r²SCAN gives ScVMo2 (P2/m) (+3% biaxial strain in the (010) plane) (remark: without LO-TO splitting) a highest-frequency Γ mode without LO–TO splitting of 283 cm-1.
GLLB-SC gives monoclinic SnSSe (Cm) (biaxially strained by -0.8% in the (001) plane) a calculated smallest direct gap of 1.635 eV.